Relaxed structures from a DFT study of the etch step (*N)2(*NH)Si(OH) + HF(g) + NH3(g) → (*N)2(*NH)SiF + H2O(g) + NH3(g) (HF replacing OH, with NH3 as the proton's relay) on β-Si3N4(0001) with 6.0 OH and 6.0 NH per nm²

They can include metastable forms, forms that only their symmetry keeps from distorting, and reference structures, such as a clean host or a free molecule. Many lattices were held, and may come from another functional. Learned potentials proposed many of the starting structures, and made any amorphous part.

A slab (1 F, 40 H, 61 N, 9 O and 45 Si atoms), relaxed in r2SCAN+rVV10 with the first 60 atoms held:
156
Lattice="13.1581 0 0 -6.5791 11.3953 0 0 0 27.5" pbc="T T F"
H 10.907 0.976 6
H 6.859 1.361 6
H 1.971 1.461 6
H 4.328 4.775 6
H 0.28 5.159 6
H 8.55 5.26 6
H -2.251 8.573 6
H 6.859 8.958 6
H 1.971 9.058 6
H 4.546 1.866 6.36
H -0.657 2.727 6.36
H 9.269 3.005 6.359
H -2.033 5.664 6.36
H 5.922 6.525 6.36
H 2.689 6.803 6.359
H 4.546 9.463 6.36
H -0.657 10.323 6.36
H -3.89 10.602 6.359
N 8.772 0 7.197
Si 10.487 0.212 7.197
Si 7.731 1.379 7.197
Si 1.52 2.207 7.197
N -0.203 2.392 7.197
N 4.609 2.426 7.197
N 8.752 2.779 7.197
N 2.193 3.798 7.197
Si 3.908 4.011 7.197
Si 1.152 5.177 7.197
Si 8.099 6.006 7.197
N -1.97 6.225 7.197
N 6.376 6.191 7.197
N 2.173 6.577 7.197
N -4.386 7.597 7.197
Si -2.672 7.809 7.197
Si 7.731 8.975 7.197
Si 1.52 9.804 7.197
N -0.203 9.989 7.197
N 4.609 10.023 7.197
N -4.406 10.375 7.197
N 4.386 0 8.649
N 10.985 1.02 8.649
N 1.97 1.372 8.649
N 6.783 1.406 8.649
Si 5.059 1.591 8.649
Si -1.152 2.42 8.649
Si 9.251 3.586 8.649
N -2.193 3.799 8.649
N 4.406 4.818 8.649
N 0.203 5.205 8.649
N 8.549 5.171 8.649
Si -1.52 5.389 8.649
Si 5.427 6.218 8.649
Si 2.672 7.384 8.649
N 4.386 7.597 8.649
N -2.173 8.617 8.649
N 1.97 8.969 8.649
N 6.782 9.003 8.649
Si 5.059 9.188 8.649
Si -1.152 10.017 8.649
Si -3.908 11.183 8.649
Si 10.485 0.199 10.1
Si 7.741 1.389 10.095
Si 1.51 2.211 10.098
N -0.217 2.395 10.098
N 4.616 2.412 10.098
N 8.758 2.793 10.096
N 2.194 3.805 10.123
Si 3.915 3.998 10.093
Si 1.16 5.194 10.094
Si 8.086 6.008 10.098
N -1.965 6.206 10.1
N 6.359 6.192 10.1
N 2.188 6.59 10.099
N -4.38 7.592 10.114
Si -2.662 7.795 10.1
Si 7.741 8.979 10.102
Si 1.501 9.805 10.098
N -0.223 9.992 10.098
N 4.62 10.01 10.1
N -4.399 10.389 10.1
N 2.186 11.392 10.111
N 10.947 1.015 11.544
N 1.986 1.396 11.549
N 6.802 1.438 11.549
Si 5.084 1.575 11.549
Si -1.184 2.399 11.547
N 0.213 5.23 11.547
N 1.939 8.973 11.548
Si 9.237 3.604 11.559
N 10.953 3.801 11.643
N 4.43 4.791 11.551
N 8.504 5.17 11.555
Si -1.512 5.382 11.565
Si 5.42 6.215 11.564
Si 2.672 7.414 11.555
N -2.155 8.582 11.554
N 6.807 8.98 11.552
Si 5.092 9.19 11.565
Si -1.162 9.995 11.566
Si -3.913 11.198 11.563
N 4.389 7.597 11.654
N -2.188 11.392 11.652
N -0.165 2.419 12.905
N 4.573 10.062 12.926
N -4.415 10.335 12.937
Si 10.486 0.22 13.029
Si 7.737 1.357 13.016
Si 1.504 2.201 13.003
N 4.565 2.428 12.966
N 8.765 2.736 12.976
Si 3.89 4.003 12.983
Si 1.155 5.148 12.986
Si 8.106 6.016 13.022
N -2.001 6.233 12.984
N 6.39 6.21 12.997
N 2.182 6.523 12.951
Si -2.692 7.82 13.025
Si 7.733 8.972 13.033
Si 1.554 9.819 13.021
N -0.158 10.022 12.964
N 8.774 0.008 13.142
N 2.198 3.792 13.133
N 8.769 7.588 13.135
H 4.092 1.789 13.604
H 9.545 2.642 13.628
H -2.495 5.611 13.627
H 2.947 6.462 13.62
H 6.094 6.95 13.637
H -0.468 10.733 13.627
H -0.674 2.559 13.77
H 4.543 9.508 13.774
H -3.85 10.507 13.762
H 6.002 1.97 14.176
H 8.459 4.211 14.195
H 1.825 8.024 14.217
H -1.294 8.994 14.216
O 10.974 1.044 14.344
O 6.739 1.348 14.313
H 5.226 5.18 14.285
O 8.622 5.165 14.32
H -0.524 5.729 14.294
O -2.201 8.658 14.335
O 2.018 8.969 14.334
O 1.906 1.475 14.416
O 4.321 4.818 14.358
O 0.257 5.148 14.372
O 6.789 8.971 14.355
H 11.845 0.714 14.708
H 1.137 0.785 14.746
H 6.654 9.886 14.72
F 0.09 0.087 15.142
H 2.023 2.688 15.477
H 1.306 4.216 15.684
H 2.962 4.082 15.758
N 2.082 3.619 16.02
H 2.028 3.476 17.024

A slab (1 F, 40 H, 61 N, 9 O and 45 Si atoms), relaxed in r2SCAN+rVV10 with the first 60 atoms held:
156
Lattice="13.1581 0 0 -6.5791 11.3953 0 0 0 27.5" pbc="T T F"
H 10.907 0.976 6
H 6.859 1.361 6
H 1.971 1.461 6
H 4.328 4.775 6
H 0.28 5.159 6
H 8.55 5.26 6
H -2.251 8.573 6
H 6.859 8.958 6
H 1.971 9.058 6
H 4.546 1.866 6.36
H -0.657 2.727 6.36
H 9.269 3.005 6.359
H -2.033 5.664 6.36
H 5.922 6.525 6.36
H 2.689 6.803 6.359
H 4.546 9.463 6.36
H -0.657 10.323 6.36
H -3.89 10.602 6.359
N 8.772 0 7.197
Si 10.487 0.212 7.197
Si 7.731 1.379 7.197
Si 1.52 2.207 7.197
N -0.203 2.392 7.197
N 4.609 2.426 7.197
N 8.752 2.779 7.197
N 2.193 3.798 7.197
Si 3.908 4.011 7.197
Si 1.152 5.177 7.197
Si 8.099 6.006 7.197
N -1.97 6.225 7.197
N 6.376 6.191 7.197
N 2.173 6.577 7.197
N -4.386 7.597 7.197
Si -2.672 7.809 7.197
Si 7.731 8.975 7.197
Si 1.52 9.804 7.197
N -0.203 9.989 7.197
N 4.609 10.023 7.197
N -4.406 10.375 7.197
N 4.386 0 8.649
N 10.985 1.02 8.649
N 1.97 1.372 8.649
N 6.783 1.406 8.649
Si 5.059 1.591 8.649
Si -1.152 2.42 8.649
Si 9.251 3.586 8.649
N -2.193 3.799 8.649
N 4.406 4.818 8.649
N 0.203 5.205 8.649
N 8.549 5.171 8.649
Si -1.52 5.389 8.649
Si 5.427 6.218 8.649
Si 2.672 7.384 8.649
N 4.386 7.597 8.649
N -2.173 8.617 8.649
N 1.97 8.969 8.649
N 6.782 9.003 8.649
Si 5.059 9.188 8.649
Si -1.152 10.017 8.649
Si -3.908 11.183 8.649
Si 10.504 0.199 10.103
Si 7.745 1.382 10.092
Si 1.501 2.193 10.138
N -0.224 2.399 10.097
N 4.617 2.409 10.097
N 8.753 2.789 10.091
N 2.189 3.791 10.133
Si 3.907 3.993 10.093
Si 1.159 5.186 10.091
Si 8.078 6.009 10.098
N -1.977 6.21 10.089
N 6.352 6.194 10.104
N 2.194 6.58 10.089
N -4.386 7.596 10.126
Si -2.665 7.797 10.096
Si 7.743 8.99 10.099
Si 1.508 9.802 10.097
N -0.216 9.991 10.097
N 4.624 10.004 10.104
N -4.385 10.383 10.093
N 2.202 11.39 10.125
N 6.813 1.422 11.547
Si 5.093 1.576 11.547
Si -1.188 2.449 11.548
Si 9.221 3.608 11.547
N 0.206 5.265 11.527
Si -1.513 5.392 11.548
N 1.941 8.96 11.547
N 11.002 1.005 11.553
N 1.913 1.345 11.607
N 10.923 3.823 11.608
N 4.41 4.782 11.553
N 8.483 5.167 11.556
Si 5.407 6.195 11.566
Si 2.664 7.388 11.552
N -2.139 8.567 11.554
N 6.813 9.018 11.558
Si 5.091 9.178 11.566
Si -1.161 9.993 11.558
Si -3.905 11.189 11.565
N -2.18 11.392 11.639
N 4.385 7.591 11.663
N -0.19 2.722 12.884
N 2.181 6.475 12.936
N -4.285 10.243 12.925
Si 10.493 0.215 13.016
Si 7.744 1.35 13.013
N 4.598 2.423 12.962
N 8.775 2.723 12.964
Si 3.844 3.962 12.975
Si 1.152 5.071 12.963
Si 8.093 5.999 13.03
N -2.002 6.22 12.982
N 6.38 6.207 13
Si -2.687 7.801 13.02
Si 7.766 8.96 13.019
Si 1.545 9.808 13.011
N -0.161 10.021 12.968
N 4.564 10.027 12.963
Si 1.366 2.01 13.158
N 2.168 3.713 13.152
N 8.771 7.566 13.167
N 2.208 11.388 13.162
H 4.071 1.801 13.577
H 9.569 2.628 13.599
H -0.648 3.201 13.648
H -2.5 5.593 13.615
H 2.968 6.383 13.577
H 6.103 6.975 13.615
H 4.106 9.405 13.628
H -3.561 10.226 13.637
H -0.458 10.754 13.614
F 0.468 0.582 13.732
H 5.986 1.941 14.136
H 1.877 7.977 14.132
H 8.451 4.182 14.184
H 5.227 5.198 14.194
H -1.281 8.99 14.188
H 6.099 9.642 14.235
O 10.996 1.064 14.318
H 11.973 1.085 14.313
O 6.742 1.341 14.305
O 4.327 4.826 14.32
O 8.607 5.136 14.32
H -0.494 5.791 14.262
O -2.184 8.647 14.328
O 2.045 8.926 14.297
O 6.776 8.947 14.321
O 0.253 5.169 14.364
O 2.323 1.687 14.569
H 2.056 0.817 14.9
H 2.265 3.034 15.604
H 3.122 4.461 15.646
H 1.442 4.506 15.665
N 2.272 4.002 16.029
H 2.282 3.981 17.044

A slab (1 F, 40 H, 61 N, 9 O and 45 Si atoms), relaxed in r2SCAN+rVV10 with the first 60 atoms held:
156
Lattice="13.1581 0 0 -6.5791 11.3953 0 0 0 27.5" pbc="T T F"
H 10.907 0.976 6
H 6.859 1.361 6
H 1.971 1.461 6
H 4.328 4.775 6
H 0.28 5.159 6
H 8.55 5.26 6
H -2.251 8.573 6
H 6.859 8.958 6
H 1.971 9.058 6
H 4.546 1.866 6.36
H -0.657 2.727 6.36
H 9.269 3.005 6.359
H -2.033 5.664 6.36
H 5.922 6.525 6.36
H 2.689 6.803 6.359
H 4.546 9.463 6.36
H -0.657 10.323 6.36
H -3.89 10.602 6.359
N 8.772 0 7.197
Si 10.487 0.212 7.197
Si 7.731 1.379 7.197
Si 1.52 2.207 7.197
N -0.203 2.392 7.197
N 4.609 2.426 7.197
N 8.752 2.779 7.197
N 2.193 3.798 7.197
Si 3.908 4.011 7.197
Si 1.152 5.177 7.197
Si 8.099 6.006 7.197
N -1.97 6.225 7.197
N 6.376 6.191 7.197
N 2.173 6.577 7.197
N -4.386 7.597 7.197
Si -2.672 7.809 7.197
Si 7.731 8.975 7.197
Si 1.52 9.804 7.197
N -0.203 9.989 7.197
N 4.609 10.023 7.197
N -4.406 10.375 7.197
N 4.386 0 8.649
N 10.985 1.02 8.649
N 1.97 1.372 8.649
N 6.783 1.406 8.649
Si 5.059 1.591 8.649
Si -1.152 2.42 8.649
Si 9.251 3.586 8.649
N -2.193 3.799 8.649
N 4.406 4.818 8.649
N 0.203 5.205 8.649
N 8.549 5.171 8.649
Si -1.52 5.389 8.649
Si 5.427 6.218 8.649
Si 2.672 7.384 8.649
N 4.386 7.597 8.649
N -2.173 8.617 8.649
N 1.97 8.969 8.649
N 6.782 9.003 8.649
Si 5.059 9.188 8.649
Si -1.152 10.017 8.649
Si -3.908 11.183 8.649
Si 10.504 0.199 10.103
Si 7.745 1.383 10.092
Si 1.5 2.193 10.139
N -0.226 2.399 10.099
N 4.616 2.41 10.096
N 8.754 2.789 10.091
N 2.189 3.791 10.132
Si 3.907 3.993 10.092
Si 1.159 5.185 10.091
Si 8.078 6.009 10.099
N -1.975 6.211 10.089
N 6.352 6.192 10.104
N 2.193 6.581 10.09
N -4.386 7.595 10.124
Si -2.666 7.797 10.096
Si 7.744 8.99 10.099
Si 1.508 9.803 10.097
N -0.216 9.991 10.096
N 4.624 10.004 10.104
N -4.385 10.383 10.093
N 2.201 11.39 10.123
N 6.812 1.424 11.546
Si 5.092 1.576 11.546
Si 9.222 3.608 11.548
N 0.207 5.262 11.53
Si -1.513 5.394 11.547
Si 2.668 7.393 11.549
N 1.941 8.961 11.546
N 11 1.004 11.553
N 1.916 1.346 11.606
Si -1.191 2.446 11.552
N 10.925 3.825 11.607
N 4.406 4.782 11.554
N 8.484 5.168 11.555
Si 5.407 6.194 11.567
N -2.138 8.566 11.553
N 6.814 9.018 11.558
Si 5.093 9.181 11.566
Si -1.161 9.993 11.558
Si -3.904 11.189 11.564
N -2.179 11.392 11.636
N 4.388 7.592 11.661
N -0.21 2.697 12.903
N 2.188 6.484 12.938
N -4.276 10.236 12.92
Si 10.491 0.216 13.017
Si 7.744 1.352 13.012
N 4.591 2.422 12.962
N 8.775 2.725 12.963
Si 3.837 3.96 12.975
Si 1.161 5.086 12.961
Si 8.092 5.997 13.03
N -2.002 6.221 12.982
N 6.379 6.203 13.001
Si -2.688 7.803 13.019
Si 7.767 8.96 13.019
Si 1.545 9.809 13.012
N -0.161 10.02 12.967
N 4.563 10.029 12.962
Si 1.355 2.003 13.157
N 2.158 3.716 13.151
N 8.77 7.564 13.164
N 2.205 11.389 13.158
H 4.067 1.797 13.577
H 9.569 2.624 13.599
H -0.593 3.328 13.593
H -2.507 5.595 13.612
H 2.978 6.392 13.576
H 6.103 6.971 13.618
H 4.116 9.406 13.634
H -3.56 10.229 13.639
H -0.459 10.751 13.616
F 0.48 0.558 13.697
H 5.986 1.943 14.138
H 1.874 7.98 14.137
H 8.451 4.182 14.189
H 5.221 5.192 14.196
H -0.508 5.796 14.236
H -1.282 8.988 14.192
H 6.114 9.657 14.247
O 10.973 1.072 14.321
H 11.943 1.167 14.294
O 6.742 1.343 14.305
O 4.32 4.822 14.321
O 8.609 5.136 14.32
O -2.186 8.647 14.329
O 2.045 8.929 14.298
O 6.779 8.95 14.321
O 0.244 5.179 14.351
O 2.298 1.696 14.581
H 2.031 0.828 14.914
H 2.242 3.041 15.595
H 3.111 4.462 15.647
H 1.43 4.519 15.666
N 2.257 4.008 16.025
H 2.266 3.979 17.04

A slab (1 F, 40 H, 61 N, 9 O and 45 Si atoms), relaxed in r2SCAN+rVV10 with the first 60 atoms held:
156
Lattice="13.1581 0 0 -6.5791 11.3953 0 0 0 27.5" pbc="T T F"
H 10.907 0.976 6
H 6.859 1.361 6
H 1.971 1.461 6
H 4.328 4.775 6
H 0.28 5.159 6
H 8.55 5.26 6
H -2.251 8.573 6
H 6.859 8.958 6
H 1.971 9.058 6
H 4.546 1.866 6.36
H -0.657 2.727 6.36
H 9.269 3.005 6.359
H -2.033 5.664 6.36
H 5.922 6.525 6.36
H 2.689 6.803 6.359
H 4.546 9.463 6.36
H -0.657 10.323 6.36
H -3.89 10.602 6.359
N 8.772 0 7.197
Si 10.487 0.212 7.197
Si 7.731 1.379 7.197
Si 1.52 2.207 7.197
N -0.203 2.392 7.197
N 4.609 2.426 7.197
N 8.752 2.779 7.197
N 2.193 3.798 7.197
Si 3.908 4.011 7.197
Si 1.152 5.177 7.197
Si 8.099 6.006 7.197
N -1.97 6.225 7.197
N 6.376 6.191 7.197
N 2.173 6.577 7.197
N -4.386 7.597 7.197
Si -2.672 7.809 7.197
Si 7.731 8.975 7.197
Si 1.52 9.804 7.197
N -0.203 9.989 7.197
N 4.609 10.023 7.197
N -4.406 10.375 7.197
N 4.386 0 8.649
N 10.985 1.02 8.649
N 1.97 1.372 8.649
N 6.783 1.406 8.649
Si 5.059 1.591 8.649
Si -1.152 2.42 8.649
Si 9.251 3.586 8.649
N -2.193 3.799 8.649
N 4.406 4.818 8.649
N 0.203 5.205 8.649
N 8.549 5.171 8.649
Si -1.52 5.389 8.649
Si 5.427 6.218 8.649
Si 2.672 7.384 8.649
N 4.386 7.597 8.649
N -2.173 8.617 8.649
N 1.97 8.969 8.649
N 6.782 9.003 8.649
Si 5.059 9.188 8.649
Si -1.152 10.017 8.649
Si -3.908 11.183 8.649
N 8.773 -0.001 10.112
Si 10.492 0.198 10.095
Si 7.738 1.387 10.103
Si 1.508 2.215 10.091
N -0.218 2.4 10.099
N 4.616 2.413 10.099
N 8.764 2.79 10.102
N 2.192 3.804 10.121
Si 3.914 3.999 10.094
Si 1.159 5.193 10.097
Si 8.086 6.008 10.098
N -1.968 6.205 10.099
N 6.36 6.195 10.097
N 2.184 6.591 10.098
N -4.383 7.596 10.118
Si -2.664 7.797 10.1
Si 7.741 8.986 10.097
Si 1.503 9.808 10.095
N -0.222 9.994 10.098
N 4.616 10.007 10.098
N -4.398 10.392 10.101
N 11 0.996 11.543
N 1.962 1.391 11.543
N 4.398 4.814 11.537
N 0.214 5.229 11.55
N -2.161 8.591 11.55
N 1.944 8.974 11.542
N 6.799 9.002 11.542
N 6.8 1.417 11.557
Si 5.079 1.591 11.568
Si -1.165 2.404 11.56
Si 9.236 3.6 11.57
N 8.519 5.173 11.551
Si -1.511 5.387 11.565
Si 5.414 6.211 11.556
Si 2.666 7.409 11.556
Si 5.085 9.186 11.561
Si -1.168 10.005 11.563
Si -3.913 11.2 11.567
N 4.387 0.003 11.655
N 10.961 3.795 11.67
N 4.385 7.602 11.66
N 4.567 2.472 12.935
N -4.44 10.342 12.94
Si 10.472 0.22 13.005
Si 7.719 1.355 13.034
Si 1.545 2.239 12.976
N -0.157 2.421 12.967
N 8.74 2.738 12.985
Si 3.898 4.026 12.998
Si 1.147 5.174 13.01
Si 8.113 6.019 13.016
N -2.02 6.244 12.97
N 6.405 6.219 12.97
N 2.176 6.544 12.968
Si -2.693 7.832 13.024
Si 7.732 8.963 13.014
Si 1.541 9.82 13.005
N -0.164 10.01 12.965
N 4.578 10.044 12.966
N 8.781 0 13.109
N 8.769 7.597 13.144
N 2.192 3.816 13.158
H 9.52 2.632 13.637
H -0.463 3.147 13.617
H -2.502 5.624 13.624
H 2.959 6.439 13.615
H 6.114 6.958 13.613
H 4.113 9.423 13.629
H -0.461 10.73 13.627
H 4.44 1.932 13.795
H -3.898 10.535 13.776
H 11.851 1.392 14.231
H 8.448 4.228 14.216
H 5.274 5.232 14.187
H -0.574 5.752 14.234
H 1.879 8.037 14.216
H -1.295 8.995 14.22
O 10.928 1.095 14.309
F 1.992 1.404 14.26
O 4.357 4.912 14.301
O 0.173 5.132 14.325
O 8.631 5.18 14.318
O -2.204 8.667 14.334
O 6.75 8.905 14.32
O 2.068 8.987 14.31
H 6.043 9.568 14.26
O 6.822 1.181 14.367
H 6.135 1.739 14.776
O 4.667 1.837 15.763
H 3.965 2.472 16.112
H 1.955 3.588 16.075
H 3.3 4.493 16.193
H 4.568 1.023 16.266
N 2.841 3.666 16.564
H 2.635 3.829 17.543

A slab (1 F, 40 H, 61 N, 9 O and 45 Si atoms), relaxed in r2SCAN+rVV10 with the first 60 atoms held:
156
Lattice="13.1581 0 0 -6.5791 11.3953 0 0 0 27.5" pbc="T T F"
H 10.907 0.976 6
H 6.859 1.361 6
H 1.971 1.461 6
H 4.328 4.775 6
H 0.28 5.159 6
H 8.55 5.26 6
H -2.251 8.573 6
H 6.859 8.958 6
H 1.971 9.058 6
H 4.546 1.866 6.36
H -0.657 2.727 6.36
H 9.269 3.005 6.359
H -2.033 5.664 6.36
H 5.922 6.525 6.36
H 2.689 6.803 6.359
H 4.546 9.463 6.36
H -0.657 10.323 6.36
H -3.89 10.602 6.359
N 8.772 0 7.197
Si 10.487 0.212 7.197
Si 7.731 1.379 7.197
Si 1.52 2.207 7.197
N -0.203 2.392 7.197
N 4.609 2.426 7.197
N 8.752 2.779 7.197
N 2.193 3.798 7.197
Si 3.908 4.011 7.197
Si 1.152 5.177 7.197
Si 8.099 6.006 7.197
N -1.97 6.225 7.197
N 6.376 6.191 7.197
N 2.173 6.577 7.197
N -4.386 7.597 7.197
Si -2.672 7.809 7.197
Si 7.731 8.975 7.197
Si 1.52 9.804 7.197
N -0.203 9.989 7.197
N 4.609 10.023 7.197
N -4.406 10.375 7.197
N 4.386 0 8.649
N 10.985 1.02 8.649
N 1.97 1.372 8.649
N 6.783 1.406 8.649
Si 5.059 1.591 8.649
Si -1.152 2.42 8.649
Si 9.251 3.586 8.649
N -2.193 3.799 8.649
N 4.406 4.818 8.649
N 0.203 5.205 8.649
N 8.549 5.171 8.649
Si -1.52 5.389 8.649
Si 5.427 6.218 8.649
Si 2.672 7.384 8.649
N 4.386 7.597 8.649
N -2.173 8.617 8.649
N 1.97 8.969 8.649
N 6.782 9.003 8.649
Si 5.059 9.188 8.649
Si -1.152 10.017 8.649
Si -3.908 11.183 8.649
N 8.772 0 10.121
Si 10.493 0.198 10.097
Si 7.745 1.394 10.096
Si 1.505 2.208 10.095
N -0.218 2.392 10.097
N 4.616 2.409 10.098
N 8.768 2.794 10.101
N 2.198 3.795 10.122
Si 3.916 3.996 10.094
Si 1.16 5.184 10.101
Si 8.085 6.006 10.102
N -1.963 6.213 10.099
N 6.358 6.197 10.098
N 2.185 6.587 10.101
N 8.767 7.596 10.115
Si -2.671 7.799 10.096
Si 7.738 8.987 10.098
Si 1.504 9.806 10.098
N -0.222 9.993 10.099
N 4.61 10.005 10.098
N -4.398 10.391 10.099
N 10.999 0.992 11.548
N 1.947 1.374 11.549
N 6.804 1.429 11.547
N 4.425 4.795 11.545
N -2.203 8.621 11.537
N 1.942 8.971 11.55
N 6.794 9.032 11.548
Si 5.087 1.583 11.554
Si -1.166 2.407 11.558
Si 9.252 3.611 11.567
N -2.187 3.799 11.65
N 0.225 5.198 11.552
N 8.519 5.175 11.554
Si -1.498 5.395 11.568
Si 5.42 6.212 11.561
Si 2.658 7.399 11.567
Si 5.072 9.185 11.561
Si -1.17 9.998 11.56
Si -3.911 11.197 11.56
N 4.387 0.003 11.66
N 4.38 7.596 11.663
N -1.995 6.287 12.923
Si 10.469 0.223 13.016
Si 7.737 1.361 13.014
Si 1.534 2.221 13.003
N -0.166 2.418 12.967
N 4.573 2.437 12.962
N 8.765 2.731 12.967
Si 3.9 4.016 12.996
Si 1.134 5.153 13.026
Si 8.129 6.015 13.031
N 6.411 6.225 12.97
N 2.174 6.52 12.973
Si -2.695 7.821 13.009
Si 7.724 8.963 13.016
Si 1.532 9.813 13.015
N -0.169 10.012 12.962
N 4.562 10.039 12.968
N -4.407 10.346 12.981
N 8.762 7.609 13.138
N 2.193 11.393 13.146
N 2.208 3.794 13.159
H 4.087 1.803 13.597
H 9.529 2.658 13.641
H -0.465 3.157 13.609
H 2.94 6.452 13.643
H 6.12 6.961 13.617
H 4.09 9.417 13.627
H -3.614 10.207 13.613
H -0.486 10.71 13.636
H -1.811 5.814 13.803
H 1.902 0.416 14.189
H 11.845 1.419 14.224
H 6.005 1.965 14.181
H 5.301 5.222 14.164
H 6.002 9.563 14.226
O 10.934 1.089 14.318
O 6.74 1.337 14.309
O 2.055 1.376 14.316
H 8.421 4.236 14.267
O 4.403 4.856 14.315
O 0.087 5.088 14.262
H 1.827 8.044 14.278
O -2.254 8.696 14.318
O 6.736 8.931 14.316
H -1.319 8.951 14.285
O 2.055 8.987 14.323
O 8.581 5.189 14.355
H 0.464 4.984 15.19
H 2.724 2.488 15.931
H 3.721 3.807 15.992
N 2.975 3.311 16.48
H 1.941 4.122 16.546
F 1.082 4.82 16.545
H 3.306 3.016 17.392

A slab (1 F, 40 H, 61 N, 9 O and 45 Si atoms), relaxed in r2SCAN+rVV10 with the first 60 atoms held:
156
Lattice="13.1581 0 0 -6.5791 11.3953 0 0 0 27.5" pbc="T T F"
H 10.907 0.976 6
H 6.859 1.361 6
H 1.971 1.461 6
H 4.328 4.775 6
H 0.28 5.159 6
H 8.55 5.26 6
H -2.251 8.573 6
H 6.859 8.958 6
H 1.971 9.058 6
H 4.546 1.866 6.36
H -0.657 2.727 6.36
H 9.269 3.005 6.359
H -2.033 5.664 6.36
H 5.922 6.525 6.36
H 2.689 6.803 6.359
H 4.546 9.463 6.36
H -0.657 10.323 6.36
H -3.89 10.602 6.359
N 8.772 0 7.197
Si 10.487 0.212 7.197
Si 7.731 1.379 7.197
Si 1.52 2.207 7.197
N -0.203 2.392 7.197
N 4.609 2.426 7.197
N 8.752 2.779 7.197
N 2.193 3.798 7.197
Si 3.908 4.011 7.197
Si 1.152 5.177 7.197
Si 8.099 6.006 7.197
N -1.97 6.225 7.197
N 6.376 6.191 7.197
N 2.173 6.577 7.197
N -4.386 7.597 7.197
Si -2.672 7.809 7.197
Si 7.731 8.975 7.197
Si 1.52 9.804 7.197
N -0.203 9.989 7.197
N 4.609 10.023 7.197
N -4.406 10.375 7.197
N 4.386 0 8.649
N 10.985 1.02 8.649
N 1.97 1.372 8.649
N 6.783 1.406 8.649
Si 5.059 1.591 8.649
Si -1.152 2.42 8.649
Si 9.251 3.586 8.649
N -2.193 3.799 8.649
N 4.406 4.818 8.649
N 0.203 5.205 8.649
N 8.549 5.171 8.649
Si -1.52 5.389 8.649
Si 5.427 6.218 8.649
Si 2.672 7.384 8.649
N 4.386 7.597 8.649
N -2.173 8.617 8.649
N 1.97 8.969 8.649
N 6.782 9.003 8.649
Si 5.059 9.188 8.649
Si -1.152 10.017 8.649
Si -3.908 11.183 8.649
N 8.77 0 10.118
Si 10.489 0.203 10.101
Si 7.739 1.391 10.097
Si 1.511 2.214 10.098
N -0.218 2.39 10.1
N 4.617 2.411 10.098
N 8.768 2.789 10.099
N 2.194 3.805 10.11
Si 3.913 3.997 10.095
Si 1.159 5.19 10.097
Si 8.086 6.006 10.098
N -1.968 6.204 10.099
N 6.36 6.195 10.097
N 2.186 6.59 10.097
N -4.383 7.595 10.123
Si -2.662 7.794 10.101
Si 7.742 8.985 10.094
Si 1.501 9.807 10.096
N -0.224 9.992 10.102
N 4.611 10.007 10.099
N -4.398 10.39 10.099
N 1.981 1.401 11.543
N 6.799 1.432 11.549
N 4.422 4.792 11.545
N 0.218 5.236 11.546
N 8.521 5.167 11.549
N 1.943 8.972 11.547
N 6.793 8.994 11.537
Si 5.078 9.177 11.55
N 10.992 0.992 11.557
Si 5.075 1.587 11.562
Si -1.151 2.396 11.573
Si 9.254 3.599 11.561
Si -1.503 5.382 11.564
Si 5.415 6.203 11.556
Si 2.66 7.4 11.56
N -2.163 8.588 11.555
Si -1.173 10.003 11.567
Si -3.921 11.208 11.563
N 4.385 0.002 11.657
N -2.186 3.791 11.661
N 4.382 7.595 11.661
N -4.438 10.322 12.922
Si 10.481 0.224 13.027
Si 7.738 1.355 13.009
Si 1.552 2.217 13.017
N -0.141 2.396 12.951
N 4.569 2.444 12.973
N 8.77 2.727 12.969
Si 3.892 4.023 13.011
Si 1.145 5.155 13.014
Si 8.115 6.006 13.015
N -2.026 6.241 12.962
N 6.41 6.216 12.965
N 2.176 6.538 12.971
Si -2.694 7.826 13.028
Si 7.738 8.951 12.997
Si 1.531 9.816 13.008
N -0.171 10.016 12.973
N 4.58 10.029 12.982
N 2.2 3.813 13.119
N 2.197 11.389 13.126
N 8.764 7.588 13.162
H 4.112 1.823 13.643
H 9.544 2.635 13.63
H -2.477 5.616 13.632
H 2.962 6.417 13.613
H 6.11 6.945 13.612
H 4.029 9.403 13.576
H -0.479 10.729 13.636
H -0.536 2.918 13.729
H -3.964 10.597 13.775
H 5.943 9.547 14.002
H 6.025 1.955 14.225
H 8.448 4.211 14.217
H 5.281 5.211 14.197
H -0.556 5.771 14.239
H 1.9 8.021 14.192
O 6.759 1.322 14.317
O 2.115 1.395 14.306
O 4.364 4.899 14.309
O 0.178 5.14 14.327
O 8.618 5.165 14.322
O -2.214 8.65 14.349
H -1.306 8.98 14.255
O 2.075 8.976 14.307
O 6.695 8.958 14.274
O 10.871 1.062 14.362
H 11.79 1.049 14.709
H 1.408 1.063 14.903
F -0.023 0.744 15.669
H 6.188 9.367 16.153
H 6.174 11.18 16.211
H 4.734 10.055 16.557
N 5.74 10.114 16.69
H 5.945 10.007 17.677
